Computed values

hydroxylated α-Al₂O₃(0001) surface with 15.3 bridging OH groups per nm², O atom (in C2CoO2; bonded to C; one of 2 alike) of the adsorbed product of the step O-H* + CoCp(CO)2 → O-Co(CO)2* + CpH, adsorbed at a surface density of 0.73 × 10¹⁴ per cm² by r²SCAN on r²SCAN+rVV10 geometries (remark: the product may have lower forms) → Bader charge of O (ground state) -1.15 e, range of the initial-state O 1s shifts over the like atoms (highest less lowest) 0.12 eV
(101) face of alpha-cristobalite SiO₂ carrying 4.9 hydroxyls per square nanometre as single silanols, O atom (in ClH2NOV; bonded to V; accepting 2 H bonds from O) of the adsorbed product of the step O-VOCl2* + NH3 → O-VOCl(NH2)* + HCl (earlier: VOCl3 binds at O-H and loses Cl as HCl), adsorbed at a surface density of 0.61 × 10¹⁴ per cm² by r²SCAN on r²SCAN+rVV10 geometries (remark: the product may have lower forms) → Bader charge of O (ground state) -0.84 e, Bader charge of O (with the core hole, counting its charge) -0.53 e, adsorbate's gain of Bader electrons with the core hole (which overstates the charge transfer) 0.26
a-HfO₂ (6.7 F/nm²), surface O atom (bonded to H and 3 Hf; 3.5 Å below the adsorbate-free surface's top heavy atom) beside reacted HCOOH (split into CHO2 (on Hf) and H (on O)), adsorbed at a surface density of 0.84 × 10¹⁴ per cm² by r²SCAN on r²SCAN+rVV10 geometries (remark: one small patch, and a learned potential made the glass; the surface is metastable, as it has a lower form; other products may be lower) → Bader charge of O (ground state) -1.35 e, Bader charge of O (with the core hole, counting its charge) -0.88 e
hydroxylated monoclinic ZrO2(-111), with 4.5 bridging OH per nm², surface O atom (bonded to 2 Zr, and to Zr of the adsorbate; 0.4 Å below the adsorbate-free surface's top heavy atom) beside the adsorbed product of the step (O)2Zr(NEtMe)2* + H2O → (O)2Zr(NEtMe)(OH)* + HNEtMe (earlier: Zr(NEtMe)4 binds at O-H and loses NEtMe as HNEtMe, then the grafted group loses NEtMe as HNEtMe to another O-H), coverage 0.75 per nm² by r²SCAN on r²SCAN+rVV10 geometries (remark: the product may have lower forms) → Bader charge of O (ground state) -1.29 e, Bader charge of O (with the core hole, counting its charge) -0.80 e